Calculated properties

Formula, Symmetry, Method, Remark, ΔE_mix vs. Pm PtPd2NiGe4 and Pm PtPd2NiSi4 [meV/atom]
monoclinic PtPd2NiSi3Ge, Pm, LAK, doubtful: it includes the strain energy of another functional's geometry, 0.386
monoclinic PtPd2NiSiGe3, Pm, LAK, doubtful: it includes the strain energy of another functional's geometry, 5.211